Calculated properties

Calculations on Ni at the grain boundary of a Σ3 (112)[1-10] symmetric tilt bicrystal of fcc Rh (replacing Rh, 1.41 solute atoms per nm²) with LDA (remark: the functionals differ on the solute's moment) yield a μ(Ni solute) of 0.00 μB.